[r2SCAN+rVV10] clean silicon (001) 2×1 surface under an equibiaxial in-plane strain of −3.0%, reaction Ge (adatom) + Si (top layer) → Ge (top layer) + Si (adatom) (incorporation of an adatom), 2.22 nm² supercell: mean length of the Ge atom's bonds to the host (as an adatom) = 2.46 Å, mean length of the Ge atom's bonds to the host (in the top layer) = 2.44 Å